First-principles data

Q: What does r²SCAN on HSE06 geometries give for the Ir_{Zr} defect in monoclinic ZrO2 [P21/c, #14] (charge +2, spin 3/2, about C1 symmetry, nucleus: Zr with 7 O at 2.04 to 2.25 Å, 3.23 Å from the atom with the most spin) (remark: not checked against measurements)?
A: The quadrupole coupling eQVzz/h of ⁹¹Zr is 21.4 MHz.